According to PBEsol, the band of the symmetric Si-H stretch of SiH3 bonded to Si (one mode per cell) at the reacting site after the step Si2H6(g) → SiH3* + SiH3* (at neighbouring atoms of two dimers in one row (bare Si and bare Ge)) on Si(001)-2×1 with adsorbed H on all spectator sites (cell area 2.4 nm²) (remark: the product may have lower forms) has a harmonic wavenumber of 2128 cm-1. According to r²SCAN+rVV10, the band of the Si-O stretch of OH bonded to Si (mixed with the motion of the slab's own bonds; one mode per cell) at the reacting site after the step Mo(CO)6 → Mo(CO)5* + CO on (101)-oriented alpha-cristobalite SiO2 with 4.9 Q3 Si-OH surface sites per nm² (cell area 1.6 nm²) (remark: such values missed their lab check in r2SCAN+rVV10; the product may have lower forms) has a harmonic wavenumber of 967 cm-1 and a harmonic wavenumber with D in place of H of 946 cm-1.